crystal & space group & system & method & remark & conduction-band effective mass [m0] \\
\hline
MgScInSiO$_{6}$ & R3 & - & DFT-r2SCAN & - & 0.44 \\
Cs$_{2}$MnBr$_{4}$ & I4/mmm & - & DFT-PBEsol & not the ground state; doubtful & 1.14 \\
H$_{4}$MnO$_{2}$Cl$_{2}$ & C2/m & uniaxial ε_[001] = +3%, ε$_{⊥}$ = 0 & mBJ & not the ground state; doubtful: the differences between the cells may be largely numerical noise or rounding & 2.99 \\
KLaZrSnO$_{6}$ & I$\bar{4}$ & -1% equibiaxial strain in (110) & DFT-PBEsol & doubtful & 0.75 \\